Relaxed structures from a DFT study of NF3 adsorbed on bare Cu(100)

They can include metastable forms and reference structures, such as a clean host or a free molecule. Learned potentials proposed many of the starting structures, and made any amorphous part.

A slab (Cu64F3N), relaxed in r2SCAN+rVV10 with the first 32 atoms held:
68
Lattice="10.07 0 0 0 10.07 0 0 0 22" pbc="T T F"
Cu 1.259 1.259 5
Cu 3.776 1.259 5
Cu 6.294 1.259 5
Cu 8.811 1.259 5
Cu 1.259 3.776 5
Cu 3.776 3.776 5
Cu 6.294 3.776 5
Cu 8.811 3.776 5
Cu 1.259 6.294 5
Cu 3.776 6.294 5
Cu 6.294 6.294 5
Cu 8.811 6.294 5
Cu 1.259 8.811 5
Cu 3.776 8.811 5
Cu 6.294 8.811 5
Cu 8.811 8.811 5
Cu 0 0 6.78
Cu 2.518 0 6.78
Cu 5.035 0 6.78
Cu 7.553 0 6.78
Cu 0 2.518 6.78
Cu 2.518 2.518 6.78
Cu 5.035 2.518 6.78
Cu 7.553 2.518 6.78
Cu 0 5.035 6.78
Cu 2.518 5.035 6.78
Cu 5.035 5.035 6.78
Cu 7.553 5.035 6.78
Cu 0 7.553 6.78
Cu 2.518 7.553 6.78
Cu 5.035 7.553 6.78
Cu 7.553 7.553 6.78
Cu 1.258 1.256 8.571
Cu 3.783 1.266 8.588
Cu 6.287 1.266 8.588
Cu 8.812 1.256 8.571
Cu 1.258 3.779 8.572
Cu 3.783 3.77 8.588
Cu 6.287 3.77 8.588
Cu 8.812 3.779 8.571
Cu 1.258 6.295 8.575
Cu 3.774 6.295 8.571
Cu 6.297 6.295 8.571
Cu 8.813 6.295 8.575
Cu 1.258 8.81 8.575
Cu 3.774 8.811 8.571
Cu 6.297 8.811 8.571
Cu 8.813 8.81 8.575
Cu 0.001 0.002 10.312
Cu 2.518 0 10.309
Cu 7.553 0.001 10.308
Cu -0.001 2.518 10.31
Cu 2.497 2.518 10.303
Cu 7.572 2.518 10.303
Cu 0.001 5.034 10.312
Cu 2.518 5.035 10.309
Cu 7.553 5.035 10.308
Cu 5.035 5.056 10.303
Cu 0 7.553 10.315
Cu 2.519 7.552 10.312
Cu 5.035 7.553 10.31
Cu 7.551 7.553 10.312
Cu 5.035 10.051 10.304
Cu 5.036 2.518 10.376
N 5 2.531 12.752
F 3.753 2.414 13.333
F 5.708 1.531 13.382
F 5.496 3.665 13.359

A slab (Cu64F3N), relaxed in r2SCAN+rVV10 with the first 32 atoms held:
68
Lattice="10.07 0 0 0 10.07 0 0 0 22" pbc="T T F"
Cu 1.259 1.259 5
Cu 3.776 1.259 5
Cu 6.294 1.259 5
Cu 8.811 1.259 5
Cu 1.259 3.776 5
Cu 3.776 3.776 5
Cu 6.294 3.776 5
Cu 8.811 3.776 5
Cu 1.259 6.294 5
Cu 3.776 6.294 5
Cu 6.294 6.294 5
Cu 8.811 6.294 5
Cu 1.259 8.811 5
Cu 3.776 8.811 5
Cu 6.294 8.811 5
Cu 8.811 8.811 5
Cu 0 0 6.78
Cu 2.518 0 6.78
Cu 5.035 0 6.78
Cu 7.553 0 6.78
Cu 0 2.518 6.78
Cu 2.518 2.518 6.78
Cu 5.035 2.518 6.78
Cu 7.553 2.518 6.78
Cu 0 5.035 6.78
Cu 2.518 5.035 6.78
Cu 5.035 5.035 6.78
Cu 7.553 5.035 6.78
Cu 0 7.553 6.78
Cu 2.518 7.553 6.78
Cu 5.035 7.553 6.78
Cu 7.553 7.553 6.78
Cu 1.258 1.256 8.571
Cu 3.784 1.266 8.588
Cu 6.287 1.266 8.588
Cu 8.812 1.256 8.571
Cu 1.258 3.779 8.571
Cu 3.784 3.769 8.589
Cu 6.287 3.769 8.588
Cu 8.812 3.779 8.571
Cu 1.258 6.295 8.575
Cu 3.774 6.295 8.571
Cu 6.297 6.295 8.571
Cu 8.813 6.295 8.575
Cu 1.258 8.81 8.575
Cu 3.774 8.811 8.571
Cu 6.297 8.811 8.571
Cu 8.813 8.81 8.575
Cu 0 0.002 10.312
Cu 2.518 0 10.308
Cu 7.552 0 10.308
Cu -0.001 2.518 10.309
Cu 2.496 2.518 10.303
Cu 7.573 2.518 10.303
Cu 0.001 5.034 10.312
Cu 2.518 5.035 10.308
Cu 7.553 5.035 10.308
Cu 5.035 5.057 10.303
Cu 0 7.553 10.315
Cu 2.519 7.552 10.312
Cu 5.035 7.554 10.309
Cu 7.551 7.552 10.312
Cu 5.035 10.05 10.303
Cu 5.035 2.518 10.379
N 5.014 2.549 12.738
F 3.833 2.162 13.336
F 5.248 3.775 13.326
F 5.936 1.743 13.369

A slab (Cu64F3N), relaxed in r2SCAN+rVV10 with the first 32 atoms held:
68
Lattice="10.07 0 0 0 10.07 0 0 0 22" pbc="T T F"
Cu 1.259 1.259 5
Cu 3.776 1.259 5
Cu 6.294 1.259 5
Cu 8.811 1.259 5
Cu 1.259 3.776 5
Cu 3.776 3.776 5
Cu 6.294 3.776 5
Cu 8.811 3.776 5
Cu 1.259 6.294 5
Cu 3.776 6.294 5
Cu 6.294 6.294 5
Cu 8.811 6.294 5
Cu 1.259 8.811 5
Cu 3.776 8.811 5
Cu 6.294 8.811 5
Cu 8.811 8.811 5
Cu 0 0 6.78
Cu 2.518 0 6.78
Cu 5.035 0 6.78
Cu 7.553 0 6.78
Cu 0 2.518 6.78
Cu 2.518 2.518 6.78
Cu 5.035 2.518 6.78
Cu 7.553 2.518 6.78
Cu 0 5.035 6.78
Cu 2.518 5.035 6.78
Cu 5.035 5.035 6.78
Cu 7.553 5.035 6.78
Cu 0 7.553 6.78
Cu 2.518 7.553 6.78
Cu 5.035 7.553 6.78
Cu 7.553 7.553 6.78
Cu 8.811 8.812 8.475
Cu 1.259 1.24 8.601
Cu 3.776 1.234 8.601
Cu 6.293 1.24 8.601
Cu 8.811 1.256 8.572
Cu 1.259 3.776 8.552
Cu 3.776 3.776 8.55
Cu 6.294 3.776 8.552
Cu 8.811 3.776 8.561
Cu 1.259 6.313 8.601
Cu 3.776 6.318 8.601
Cu 6.293 6.313 8.601
Cu 8.811 6.297 8.572
Cu 1.261 8.812 8.583
Cu 3.776 8.812 8.602
Cu 6.292 8.812 8.584
Cu 0.006 2.533 10.3
Cu 2.521 2.547 10.301
Cu 5.031 2.547 10.301
Cu 7.547 2.533 10.301
Cu 0.006 5.02 10.3
Cu 2.521 5.006 10.301
Cu 5.031 5.006 10.301
Cu 7.547 5.02 10.3
Cu 7.569 0.027 10.364
Cu 10.054 0.027 10.364
Cu 2.5 0.084 10.394
Cu 5.053 0.085 10.394
Cu 2.5 7.469 10.394
Cu 5.053 7.468 10.394
Cu 7.569 7.526 10.364
Cu 10.054 7.526 10.364
N 8.811 8.812 11.2
F 2.264 8.812 11.759
F 5.273 8.812 11.761
F 8.81 8.812 12.657

A slab (Cu64F3N), relaxed in rev-vdW-DF2 with the first 32 atoms held:
68
Lattice="10.204 0 0 0 10.204 0 0 0 22.2926" pbc="T T F"
Cu 1.276 1.276 5.067
Cu 3.826 1.276 5.067
Cu 6.378 1.276 5.067
Cu 8.928 1.276 5.067
Cu 1.276 3.826 5.067
Cu 3.826 3.826 5.067
Cu 6.378 3.826 5.067
Cu 8.928 3.826 5.067
Cu 1.276 6.378 5.067
Cu 3.826 6.378 5.067
Cu 6.378 6.378 5.067
Cu 8.928 6.378 5.067
Cu 1.276 8.928 5.067
Cu 3.826 8.928 5.067
Cu 6.378 8.928 5.067
Cu 8.928 8.928 5.067
Cu 0 0 6.87
Cu 2.551 0 6.87
Cu 5.102 0 6.87
Cu 7.653 0 6.87
Cu 0 2.551 6.87
Cu 2.551 2.551 6.87
Cu 5.102 2.551 6.87
Cu 7.653 2.551 6.87
Cu 0 5.102 6.87
Cu 2.551 5.102 6.87
Cu 5.102 5.102 6.87
Cu 7.653 5.102 6.87
Cu 0 7.653 6.87
Cu 2.551 7.653 6.87
Cu 5.102 7.653 6.87
Cu 7.653 7.653 6.87
Cu 1.275 1.274 8.684
Cu 3.829 1.278 8.689
Cu 6.376 1.278 8.689
Cu 8.93 1.274 8.684
Cu 1.275 3.828 8.684
Cu 3.829 3.825 8.689
Cu 6.376 3.825 8.689
Cu 8.93 3.828 8.684
Cu 1.275 6.378 8.685
Cu 3.825 6.379 8.684
Cu 6.379 6.379 8.684
Cu 8.929 6.378 8.686
Cu 1.275 8.928 8.686
Cu 3.825 8.928 8.684
Cu 6.379 8.928 8.684
Cu 8.929 8.928 8.686
Cu 0 0.001 10.446
Cu 2.552 0.001 10.445
Cu 7.653 0.001 10.445
Cu 0 2.551 10.446
Cu 2.543 2.551 10.44
Cu 7.661 2.551 10.44
Cu 0.001 5.102 10.446
Cu 2.552 5.102 10.445
Cu 5.102 5.11 10.44
Cu 7.653 5.102 10.445
Cu 0 7.653 10.447
Cu 2.552 7.653 10.446
Cu 5.102 7.653 10.446
Cu 7.653 7.653 10.446
Cu 5.102 10.197 10.44
Cu 5.102 2.551 10.462
N 5.069 2.561 13.286
F 5.777 1.538 13.925
F 3.806 2.453 13.877
F 5.583 3.703 13.908

A slab (Cu64F3N), relaxed in vdW-DF2 with the first 32 atoms held:
68
Lattice="10.6168 0 0 0 10.6168 0 0 0 23.1946" pbc="T T F"
Cu 1.327 1.327 5.271
Cu 3.981 1.327 5.271
Cu 6.636 1.327 5.271
Cu 9.289 1.327 5.271
Cu 1.327 3.981 5.271
Cu 3.981 3.981 5.271
Cu 6.636 3.981 5.271
Cu 9.289 3.981 5.271
Cu 1.327 6.636 5.271
Cu 3.981 6.636 5.271
Cu 6.636 6.636 5.271
Cu 9.289 6.636 5.271
Cu 1.327 9.289 5.271
Cu 3.981 9.289 5.271
Cu 6.636 9.289 5.271
Cu 9.289 9.289 5.271
Cu 0 0 7.148
Cu 2.655 0 7.148
Cu 5.308 0 7.148
Cu 7.963 0 7.148
Cu 0 2.655 7.148
Cu 2.655 2.655 7.148
Cu 5.308 2.655 7.148
Cu 7.963 2.655 7.148
Cu 0 5.308 7.148
Cu 2.655 5.308 7.148
Cu 5.308 5.308 7.148
Cu 7.963 5.308 7.148
Cu 0 7.963 7.148
Cu 2.655 7.963 7.148
Cu 5.308 7.963 7.148
Cu 7.963 7.963 7.148
Cu 1.326 1.326 9.033
Cu 3.981 1.327 9.034
Cu 6.636 1.327 9.034
Cu 9.291 1.326 9.033
Cu 1.326 3.983 9.033
Cu 3.982 3.982 9.035
Cu 6.636 3.982 9.034
Cu 9.291 3.983 9.033
Cu 1.327 6.636 9.034
Cu 3.981 6.637 9.033
Cu 6.637 6.637 9.033
Cu 9.29 6.636 9.034
Cu 1.327 9.29 9.034
Cu 3.981 9.289 9.033
Cu 6.637 9.289 9.033
Cu 9.29 9.29 9.034
Cu 0 0 10.856
Cu 2.655 0.001 10.855
Cu 7.962 0.001 10.855
Cu 0 2.654 10.856
Cu 2.648 2.655 10.85
Cu 5.309 2.654 10.851
Cu 7.967 2.654 10.851
Cu 0 5.309 10.855
Cu 2.655 5.308 10.855
Cu 5.309 5.314 10.851
Cu 7.962 5.308 10.855
Cu 0 7.963 10.856
Cu 2.655 7.963 10.855
Cu 5.309 7.963 10.856
Cu 7.963 7.963 10.856
Cu 5.309 10.612 10.851
N 5.227 2.668 13.881
F 3.916 2.564 14.458
F 5.744 3.835 14.54
F 5.929 1.616 14.559

A slab (Cu64F3N), relaxed in rev-vdW-DF2 with the first 32 atoms held:
68
Lattice="10.204 0 0 0 10.204 0 0 0 22.2926" pbc="T T F"
Cu 1.276 1.276 5.067
Cu 3.826 1.276 5.067
Cu 6.378 1.276 5.067
Cu 8.928 1.276 5.067
Cu 1.276 3.826 5.067
Cu 3.826 3.826 5.067
Cu 6.378 3.826 5.067
Cu 8.928 3.826 5.067
Cu 1.276 6.378 5.067
Cu 3.826 6.378 5.067
Cu 6.378 6.378 5.067
Cu 8.928 6.378 5.067
Cu 1.276 8.928 5.067
Cu 3.826 8.928 5.067
Cu 6.378 8.928 5.067
Cu 8.928 8.928 5.067
Cu 0 0 6.87
Cu 2.551 0 6.87
Cu 5.102 0 6.87
Cu 7.653 0 6.87
Cu 0 2.551 6.87
Cu 2.551 2.551 6.87
Cu 5.102 2.551 6.87
Cu 7.653 2.551 6.87
Cu 0 5.102 6.87
Cu 2.551 5.102 6.87
Cu 5.102 5.102 6.87
Cu 7.653 5.102 6.87
Cu 0 7.653 6.87
Cu 2.551 7.653 6.87
Cu 5.102 7.653 6.87
Cu 7.653 7.653 6.87
Cu 8.929 8.929 8.577
Cu 1.276 1.256 8.712
Cu 3.827 1.25 8.713
Cu 6.377 1.256 8.712
Cu 8.929 1.275 8.681
Cu 1.275 3.827 8.662
Cu 3.827 3.827 8.659
Cu 6.378 3.827 8.662
Cu 8.929 3.827 8.673
Cu 1.276 6.397 8.712
Cu 3.827 6.403 8.713
Cu 6.377 6.397 8.712
Cu 8.929 6.379 8.681
Cu 1.279 8.929 8.693
Cu 3.827 8.929 8.714
Cu 6.375 8.929 8.693
Cu 0.006 2.564 10.436
Cu 2.555 2.581 10.436
Cu 5.098 2.581 10.436
Cu 7.647 2.564 10.436
Cu 0.006 5.089 10.436
Cu 2.555 5.072 10.436
Cu 5.098 5.072 10.436
Cu 7.647 5.089 10.436
Cu 7.673 0.023 10.491
Cu 10.185 0.023 10.491
Cu 2.53 0.089 10.528
Cu 5.123 0.089 10.528
Cu 2.53 7.565 10.528
Cu 5.123 7.565 10.528
Cu 7.673 7.63 10.491
Cu 10.185 7.63 10.491
N 8.929 8.929 11.332
F 2.3 8.929 11.906
F 5.345 8.929 11.907
F 8.93 8.929 12.806

A slab (Cu64F3N), relaxed in vdW-DF2 with the first 32 atoms held:
68
Lattice="10.6168 0 0 0 10.6168 0 0 0 23.1946" pbc="T T F"
Cu 1.327 1.327 5.271
Cu 3.981 1.327 5.271
Cu 6.636 1.327 5.271
Cu 9.289 1.327 5.271
Cu 1.327 3.981 5.271
Cu 3.981 3.981 5.271
Cu 6.636 3.981 5.271
Cu 9.289 3.981 5.271
Cu 1.327 6.636 5.271
Cu 3.981 6.636 5.271
Cu 6.636 6.636 5.271
Cu 9.289 6.636 5.271
Cu 1.327 9.289 5.271
Cu 3.981 9.289 5.271
Cu 6.636 9.289 5.271
Cu 9.289 9.289 5.271
Cu 0 0 7.148
Cu 2.655 0 7.148
Cu 5.308 0 7.148
Cu 7.963 0 7.148
Cu 0 2.655 7.148
Cu 2.655 2.655 7.148
Cu 5.308 2.655 7.148
Cu 7.963 2.655 7.148
Cu 0 5.308 7.148
Cu 2.655 5.308 7.148
Cu 5.308 5.308 7.148
Cu 7.963 5.308 7.148
Cu 0 7.963 7.148
Cu 2.655 7.963 7.148
Cu 5.308 7.963 7.148
Cu 7.963 7.963 7.148
Cu 9.29 9.29 8.884
Cu 9.29 1.327 9.033
Cu 1.326 3.982 9.003
Cu 3.982 3.982 8.997
Cu 6.637 3.982 9.003
Cu 9.29 3.982 9.024
Cu 9.29 6.636 9.033
Cu 1.332 9.29 9.046
Cu 6.631 9.29 9.046
Cu 1.326 1.298 9.077
Cu 3.982 1.295 9.074
Cu 6.637 1.298 9.077
Cu 1.326 6.665 9.077
Cu 3.982 6.668 9.074
Cu 6.637 6.665 9.077
Cu 3.981 9.29 9.066
Cu 2.66 2.699 10.849
Cu 5.303 2.699 10.849
Cu 2.66 5.264 10.849
Cu 5.303 5.264 10.849
Cu 7.981 0.038 10.916
Cu 10.598 0.038 10.916
Cu 0.01 2.671 10.851
Cu 7.952 2.671 10.851
Cu 0.01 5.292 10.851
Cu 7.953 5.292 10.851
Cu 7.981 7.925 10.916
Cu 10.599 7.925 10.916
Cu 2.625 0.146 10.972
Cu 5.338 0.146 10.972
Cu 2.625 7.817 10.972
Cu 5.338 7.817 10.972
N 9.289 9.29 11.711
F 2.431 9.29 12.3
F 5.524 9.29 12.301
F 9.29 9.29 13.256
